{"formula": "YNi2B2C (yttrium nickel borocarbide)", "sg": "I4/mmm, tetragonal", "case": "at 6 GPa", "xc": "DFT (PBE)", "change in volume [%]": -3.038}
{"formula": "NiCo2Fe3", "sg": "P4/mmm, tetragonal", "case": "+1% biaxial strain in the (100) plane", "xc": "EAM (force field)", "volume [Å³/atom]": 11.5}